Computed values

Calculations on Sr2YSbO6 in Fm-3m with r2SCAN (remark: without LO-TO splitting) yield a highest phonon wavenumber at q = 0 (without LO–TO splitting) of 819 cm^-1.